Calculated properties

r2SCAN gives an In atom (with a share of the trapped electrons; neighbours O at 2.10, 2.13, 2.28, 2.28 and 2.40 Å; nearest metal Ga at 2.76 Å; 1.99 Å from the defect) at an O vacancy (charge 0; the missing O was bonded to 3 In and 1 Ga; nearest metals Ga at 1.7 Å, In at 2.0 Å, In at 2.5 Å, In at 2.7 Å and In at 3.2 Å) in a-InGaO (In:Ga = 1:1) (remark: a learned potential made the glass; it may ionize in a larger cell) a number of s electrons gained within the atom's sphere on introducing the defect of 0.09. PBEsol ΔSCF on r²SCAN+rVV10 geometries predicts that an N atom (bonded to C and N, and to Cu of the surface) of intact adsorbed 1,2,4-triazole on bare Cu(111) (coverage 1.14 per nm²) (remark: not checked against measurements) has a core-level N 1s binding-energy shift (relative to N bonded to C and N in gaseous triazole, after adding the adsorbate-free surface's work function) of -0.66 eV. r²SCAN ΔSCF on r²SCAN+rVV10 geometries gives a surface Ti atom (bonded to 3 O, and to 2 O of the adsorbate; 0.6 Å above the adsorbate-free surface's top heavy atom) beside reacted O2 (turned into HO2 (with H from the slab, on Ti)) on TiN(111), with a full layer of O in the places of the next N, and H on one O in three (coverage 1.08 per nm²) (remark: its lab check passed, but had no case like this; an idealized termination; other products may be lower) a ΔEB(Ti 2p3/2) relative to the substrate line of 1.24 eV, an initial-state contribution to the Ti 2p3/2 core-level shift relative to the substrate peak of 1.05 eV and a final-state contribution to the Ti 2p3/2 core-level shift relative to the substrate peak of 0.19 eV. scalar-relativistic r²SCAN gives a two-atom system of uncharged V and As in free space (best candidate found for the electronic ground state) an E(HOMO) at a distance of 0.25 Å of -5.42 eV, an E(HOMO) at a distance of 0.3 Å of -4.96 eV, an E(HOMO) at a distance of 0.35 Å of -4.80 eV, an E(HOMO) at a distance of 0.4 Å of -5.81 eV, an E(HOMO) at a distance of 0.45 Å of -5.28 eV and an E(HOMO) at a distance of 0.5 Å of -4.94 eV. PBEsol on r²SCAN geometries predicts that Pd on Ru's site at the coherent twin boundary on (10-11) in Ru [P63/mmc] (remark: not checked against measurements) has a segregation energy at the smaller site in the fault plane (negative = bound) of -0.061 eV and a ΔE_seg (most favorable site near the fault, negative = segregation favored) of -0.082 eV. TASK predicts that PtMo [Pmma, no. 51] (remark: not checked against measurements) has a total Fermi surface area, summed over both spins of 31.3 Å⁻², a Fermi velocity averaged over the Fermi surface of 5.84 ×10⁵ m/s and a g(EF), electronic density of states per atom at the Fermi level of 0.649 states/(eV atom). transition-state theory on rev-vdW-DF2//r²SCAN+rVV10 predicts that the reaction Hthd → thd* + H* (by O-H scission, opening one of the surface's Si-N bonds; Hthd = 2,2,6,6-tetramethyl-3,5-heptanedione (enol)) on a-Si3N4 surface bearing 4.3 NH2 groups and 4.3 NH groups per nm² (2.33 nm² surface unit cell, gas-phase pressure of 10 Pa) (remark: this method missed its lab check on sticking probabilities; its edge-sharing tetrahedra may be unusually reactive; one patch of a glass that a learned potential made; the slab has a lower form; with estimated vibrations) has a common logarithm of the forward reaction rate coefficient (per second, from the adsorbed state) at 250 °C of 7.4. r²SCAN+rVV10 predicts that the reaction Si-Si + H2O → Si-OH + H-Si of one molecule with one Si-Si bond in hydrogenated amorphous silicon carbide (SiC:H) with 42% H (modelled as Si40C44H60) (at one 2.49 Å bond picked for a low product, with the attacked Si bonded to 1 H, 2 C and 1 Si, and the leaving Si to 3 C and 1 Si at angles of 98°, 107° and 135° to the bond) (remark: this method missed its lab check on reaction energies; the glass is a bond-switching model) has an overall reaction energy from the free gas molecule and guest-free glass to the product (negative if downhill) of -1.60 eV. rev-vdW-DF2 on r²SCAN+rVV10 geometries gives the reaction Mg-O + HF → Mg-F + H-O of one molecule with one Mg-O bond in a-MgSiO3 (at one 3.05 Å bond picked as typical, with the attacked Mg bonded to 5 O, and the leaving O to 2 Si at angles of 77° and 149° to the bond) (remark: barely checked against measurements; a learned potential made the glass; other bonds change too; probably about 0.2 eV too low, to judge by coupled cluster on molecules; the search is unsure in glasses with a metal; the attacked bond doesn't fully break; counted from a lower form of the glass) a transition state energy ETS (referenced to the free gas and pristine glass) of 0.43 eV. r2SCAN predicts that zirconium-doped HfO2 in the polar Pca2_1 phase, Zr on 50% of cation sites (zero stress, one Hf16Zr16O64 special quasirandom structure (SQS)) has an a of 5.267 Å, a b-axis lattice constant of 5.051 Å and a lattice constant c of 5.078 Å. RPBE on r²SCAN+rVV10 geometries gives Mo adatom on freestanding 1H-MoS2 (monolayer, ε = 2% biaxial tension) with one S vacancy on each side, nearest to each other (remark: not checked against measurements; leaving the opening costs more) an out-of-plane migration barrier through the layer from the landing site of 2.08 eV. ωB97X-D3(BJ) predicts that gaseous HfCp2(OH)2⁻ (doublet, anion of: bis(cyclopentadienyl)dihydroxohafnium) (remark: more diffuse functions might bind the anion more; the ion is at best metastable) has a ∠(Cp–Hf–O)_max of 109 ° and a θ_O-Hf-O of 80 °.